{"formula": "cubic K₂SiH₆", "sg": "Fm-3m, No. 225", "case": "neutral interstitial F atom, supercell of 36 atoms", "xc": "revTPSS", "net spin moment of the cell [μB]": 1, "largest spin moment on one atom [μB]": 0.133}
{"formula": "hexagonal LiF₂H", "sg": "P6₃/mmc, No. 194", "case": "neutral H interstitial, supercell of 32 atoms", "xc": "Hartree-Fock", "net spin moment of the cell [μB]": 1, "largest spin moment on one atom [μB]": 0.435}
{"formula": "monoclinic InAl₅As₆", "sg": "C2, No. 5", "case": "neutral As interstitial, supercell of 48 atoms", "xc": "DFT (r2SCAN)", "net spin moment of the cell [μB]": 1, "largest spin moment on one atom [μB]": 0.186}
{"formula": "tetragonal MgTiCu₄", "sg": "P4/mmm, No. 123", "case": "neutral Cu-site vacancy (14-fold site), supercell of 24 atoms", "xc": "LAK", "remark": "doubtful", "net spin moment of the cell [μB]": 3.406}
{"formula": "Nb3WS8", "sg": "Cm", "case": "V substituting for Nb (site 2 of 3), 1 in 9", "xc": "MS-PBEl", "remark": "doubtful", "net spin moment of the cell [μB]": 2.843}
{"formula": "cubic Pd₇Ni", "sg": "Fm-3m, No. 225", "case": "neutral Pd-site vacancy (next to 2 Ni and 10 Pd), supercell of 32 atoms", "xc": "DFT-PBEsol", "remark": "doubtful", "net spin moment of the cell [μB]": 10.77}
{"formula": "orthorhombic Rb₂LiVS₄", "sg": "Fddd, No. 70", "case": "Ti dopant on a vanadium site, 1 out of 4", "xc": "DFT (r2SCAN)", "remark": "doubtful", "net spin moment of the cell [μB]": 0.999}
{"formula": "HfZrS2Se2", "sg": "P3m1", "case": "I substituting for Se (site 4 of 4), 1 in 16", "xc": "optB86b-vdW", "remark": "doubtful", "net spin moment of the cell [μB]": 0.288, "largest spin moment on one atom [μB]": 0.044}
{"formula": "monoclinic In₃Al₂P₅", "sg": "Cm, No. 8", "case": "Pb dopant on an Al site (site 1 of 2), 1 out of 6", "xc": "TASK", "remark": "doubtful", "net spin moment of the cell [μB]": 0.125, "largest spin moment on one atom [μB]": 0.014}
{"formula": "trigonal CoS₂O₆F₂", "sg": "P-3, No. 147", "case": "neutral F-site vacancy, supercell of 33 atoms", "xc": "DFT (r2SCAN)", "net spin moment of the cell [μB]": 10, "largest spin moment on one atom [μB]": 2.704}
{"formula": "tetragonal Cu₂MnSiS₄", "sg": "I-42m, No. 121", "case": "neutral Mn-site vacancy, supercell of 32 atoms", "xc": "DFT (LDA)", "net spin moment of the cell [μB]": 13, "largest spin moment on one atom [μB]": 4.336}
{"formula": "monoclinic NiC₂O₄", "sg": "P2₁/c, No. 14", "case": "neutral O-site vacancy (2-fold site), supercell of 28 atoms", "xc": "DFT (LDA)", "remark": "not the ground state", "net spin moment of the cell [μB]": 8, "largest spin moment on one atom [μB]": 1.579}
{"formula": "orthorhombic CuSiO₃", "sg": "Pmma, No. 51", "case": "Ti dopant on a Cu site, 1 out of 6", "xc": "r²SCAN+rVV10", "remark": "not the ground state; doubtful: the moment doesn't fit the electron count, so bands are partly filled on this k-mesh", "net spin moment of the cell [μB]": 4.856, "largest spin moment on one atom [μB]": 0.692}
{"formula": "2H-WS₂", "case": "Cd dopant on a W site, 1 out of 8", "xc": "rMS-RPBEl", "remark": "doubtful: the moment doesn't fit the electron count, so bands are partly filled on this k-mesh", "net spin moment of the cell [μB]": 0.852, "largest spin moment on one atom [μB]": 0.087}
{"formula": "orthorhombic Rb₂Cu₂HfTe₄", "sg": "C222, No. 21", "case": "Bi dopant on a Te site, 1 out of 16", "xc": "DFT (r2SCAN)", "net spin moment of the cell [μB]": 1, "largest spin moment on one atom [μB]": 0.230}
{"formula": "monoclinic Rb₆AlSb₃", "sg": "P2₁/m, No. 11", "case": "Si dopant on an Al site, 1 out of 4", "xc": "r²SCAN+D3(BJ)", "remark": "doubtful: the moment doesn't fit the electron count, so bands are partly filled on this k-mesh", "net spin moment of the cell [μB]": 0.750, "largest spin moment on one atom [μB]": 0.194}
{"formula": "tetragonal K₄GaBr₅", "sg": "I4, No. 79", "case": "neutral Br-site vacancy (6-fold site), supercell of 30 atoms", "xc": "DFT-PBEsol", "net spin moment of the cell [μB]": 1, "largest spin moment on one atom [μB]": 0.209}
{"formula": "rhombohedral Zn₃Si₃WO₁₂", "sg": "R3, No. 146", "case": "Ga dopant on a Si site, 1 out of 6", "xc": "DFT (r2SCAN)", "net spin moment of the cell [μB]": 1, "largest spin moment on one atom [μB]": 0.542}
{"formula": "monoclinic ZnN₄H₈Cl₂", "sg": "C2/m, No. 12", "case": "S dopant on a Cl site, 1 out of 6", "xc": "DFT (r2SCAN)", "remark": "doubtful: the cell isn't fully relaxed", "net spin moment of the cell [μB]": 1, "largest spin moment on one atom [μB]": 0.648}
{"formula": "BaSrMnO4", "sg": "I4mm", "case": "In substituting for Mn, 1 in 4", "xc": "r²SCAN+rVV10", "net spin moment of the cell [μB]": 2.069, "largest spin moment on one atom [μB]": 2.560}
{"formula": "corundum-type In₂O₃", "sg": "R-3c, No. 167", "case": "Sr dopant on an In site, 1 out of 16", "xc": "r²SCAN+D3(BJ)-ATM", "net spin moment of the cell [μB]": 1, "largest spin moment on one atom [μB]": 0.127}
{"formula": "tetragonal K₂TlFeO₄", "sg": "I-4, No. 82", "case": "Pb dopant on a Fe site, 1 out of 4", "xc": "LDA+U", "remark": "not the ground state", "net spin moment of the cell [μB]": 14.08, "largest spin moment on one atom [μB]": 4.082}
{"formula": "trigonal GaAl₅As₂Sb₄", "sg": "P3m1, No. 156", "case": "neutral As-site vacancy (site 2 of 2), supercell of 48 atoms", "xc": "DFT-PBEsol", "remark": "doubtful", "net spin moment of the cell [μB]": 0.333, "largest spin moment on one atom [μB]": 0.030}
{"formula": "Rb2GeF6", "sg": "P63mc", "case": "Ba substituting for Rb (site 1 of 2), 1 in 8", "xc": "hybrid DFT (HSE06)", "remark": "doubtful: two programs disagree under PBEsol", "net spin moment of the cell [μB]": 1, "largest spin moment on one atom [μB]": 0.277}
{"formula": "Al2B5N7", "sg": "Cm", "case": "Cd substituting for Al, 1 in 6", "xc": "DFT (LDA)", "net spin moment of the cell [μB]": 0.999, "largest spin moment on one atom [μB]": 0.231}
{"formula": "tetragonal In₄GaP₅", "sg": "I-4, No. 82", "case": "neutral In-site vacancy, supercell of 30 atoms", "xc": "r²SCAN+rVV10", "net spin moment of the cell [μB]": 3, "largest spin moment on one atom [μB]": 0.417}
{"formula": "trigonal HfV₃Ga₂N₂", "sg": "P3m1, No. 156", "case": "C dopant on a N site (next to 3 Hf and 3 V), 1 out of 8", "xc": "DFT (LDA)", "remark": "doubtful", "net spin moment of the cell [μB]": 0.020}
{"formula": "2H-CuAlO₂", "sg": "P6₃/mmc, No. 194", "case": "Ta dopant on a Cu site, 12.5% Ta-doped", "xc": "r²SCAN+rVV10", "net spin moment of the cell [μB]": 1.999}
{"formula": "Rb2UO4", "sg": "I4/mmm", "case": "neutral Rb vacancy, 35-atom cell", "xc": "TM", "remark": "doubtful: the moment doesn't fit the electron count, so bands are partly filled on this k-mesh", "net spin moment of the cell [μB]": 0.633, "largest spin moment on one atom [μB]": 0.029}
{"formula": "ilmenite-type ZnGeO₃", "sg": "R-3, No. 148", "case": "Ni dopant on a Zn site, 1 out of 8", "xc": "TASK", "net spin moment of the cell [μB]": 1.999, "largest spin moment on one atom [μB]": 1.714}
{"formula": "orthorhombic Sr₂BN₂F", "sg": "Pnma, No. 62", "case": "In dopant on a Sr site (9-fold site), 1 out of 16", "xc": "DFT-PBEsol", "net spin moment of the cell [μB]": 1, "largest spin moment on one atom [μB]": 0.149}
{"formula": "MgCd5S6", "sg": "R3", "case": "Sb substituting for S (site 4 of 4), 4.17% Sb", "xc": "DD-PBE0", "net spin moment of the cell [μB]": 1, "largest spin moment on one atom [μB]": 0.386}